Simulation summary

Within LAK, Zr4Se3S [I4mm] (remark: doubtful: it includes the strain energy of another functional's geometry) is found to have a mixing energy relative to ZrS and ZrSe in the P4/nmm structure of 13.40 meV per atom.